DFT results

Mg14ZrZn (space group P-6m2) | r2SCAN meta-GGA | ΔHf 0.0 eV/atom
Ba(O2)3 (space group C2/c) | r2SCAN meta-GGA | EFG tensor eigenvalue Vzz for Ba -11.6 ×10²¹ V/m² | Ba-site field-gradient asymmetry parameter 0.40 | abs(CQ) for Ba 66.4 MHz | frequency of the uppermost Ba NQR line 34.1 MHz
Tl₄Sc₃US₈ (space group R3̄m) | r2SCAN meta-GGA | calculated band gap in the presence of spin-orbit coupling 0.00 eV
Na2NiPuO6 (space group P21/c) | r2SCAN+U | ΔHf -2.0 eV/atom
Ag₃TeSe (space group R32) | r2SCAN meta-GGA | Fermi-level density of states g(EF) in the presence of SOC 0.17 per eV per atom
CsZn₄(BO₃)(PO₄)₂ (space group P2₁/m) | r2SCAN meta-GGA | valence-band separation Ev1 − Ev2 0.00 eV
Rb₆O(PO₄)Cl (space group F4̄3m) | r2SCAN meta-GGA | ΔHf -2.0 eV/atom
Cs2PbI3Cl (space group Immm) | r2SCAN+rVV10 | cell volume per atom 48 A^3/atom
Rb₃CeF₆ (space group P2₁/c) | r2SCAN+U | F 2p orbital occupancy per atom 5.7 | mean energy of the filled fluorine 2p states measured from the valence band edge -5.27 eV
Sc₃MgN (space group C2/m) | r2SCAN meta-GGA | second-order elastic constant C11 151 GPa | second-order elastic constant C12 30.3 GPa | second-order elastic constant C13 16.3 GPa | second-order elastic constant C22 164 GPa | second-order elastic constant C23 44.8 GPa | second-order elastic constant C33 177 GPa
CsBiSe2 (space group R3m) | r2SCAN+rVV10 | ΔHf -0.9 eV/atom
SrPdSbO₆ (space group P312) | r2SCAN meta-GGA | logarithmic volume derivative of the magnetic moment 0.05 | bulk modulus under hydrostatic loading 92.1 GPa
Rb₄Na₂BiP (space group P6̄m2) | r2SCAN+rVV10 | cell volume per atom 38 A^3/atom
AgAlCl5 (space group C2/c) | r2SCAN+rVV10 | cell volume per atom 26 A^3/atom
C₃₀H₃₈S₁₂ (space group P1̄) | r2SCAN+rVV10 | mean atoms-in-molecules (AIM) charge on C -0.10 e | mean atoms-in-molecules (AIM) charge on H 0.01 e | mean atoms-in-molecules (AIM) charge on S 0.20 e
C6H5Cl3Se (space group P-1) | r2SCAN+rVV10 | bulk modulus B0 13 GPa
La₂Rh₅GaB₂ (space group P4/mbm) | r2SCAN meta-GGA | cell volume per atom 15 A^3/atom
strontium selenite (space group P1) | r2SCAN meta-GGA | calculated band gap 4.8 eV
BaZnMnF₇ (space group P2₁/c) | r2SCAN+U | calculated smallest direct band-gap energy Eg,dir 1.81 eV
Sr₂CaNbO₆ (space group P2₁/c) | r2SCAN meta-GGA | μ_0M_s 0.081 T | spin polarisation at the Fermi level -100 %
Rb₃H₆TeO₆Cl₃ (space group R3̄c) | r2SCAN shifted to the HSE06 gap | refractive index n (λ → ∞) 1.58 | high-frequency dielectric constant 2.49 | real part of the complex refractive index at 589 nm 1.59 | long-wavelength birefringence 0.024 | Δn at 589 nm 0.025 | Abbe number (νd) 52
LiIn3As2Se2 (space group P-4m2) | r2SCAN+rVV10 | energy above the convex hull 6 meV/atom | atomization energy per atom 3.32 eV/atom | density 5.08 g/cm³
Ca2ScAlSe5 (space group Cmc21) | r2SCAN meta-GGA | conduction-band effective mass 0.63 mₑ
ytterbium(III) phosphide (space group Fm3̄m) | r2SCAN meta-GGA | reflectance at 450 nm 27 % | reflectance at 550 nm 27 % | reflectance at 633 nm 32 % | reflectance at 650 nm 32 %